Calculated properties

Crystal & Case & Theory & Remark & NQCC C_Q for Ga-71 [MHz] & Quadrupole asymmetry parameter η \\
\hline
underdense amorphous InGaZnO$_{4}$ of density 5.24 g/cm³ & Ga atom (bonded to 4 O; 3.78 Å from the defect) at interstitial H (charge +1; as a hydroxyl; nearest metals In at 2.6 Å, Zn at 2.7 Å, Zn at 2.7 Å, Zn at 2.7 Å and Ga at 3.3 Å) & r2SCAN & such values missed their lab check; a learned potential made the glass & 13.5 & 0.47 \\